Computed values

formula & symmetry & functional & crystallographic density D_x [g/cm3] & ⟨d_NN⟩ [Å] & a-axis lattice constant [Å] & length of lattice vector b [Å] & unit-cell parameter c [Å] & mean first-shell distance at the Ag site [Å] \\
\hline
LiCa5Ag5Sn & Imm2 & r2SCAN & 4.967 & 3.003 & 5.114 & 15.54 & 7.282 & 3.234 \\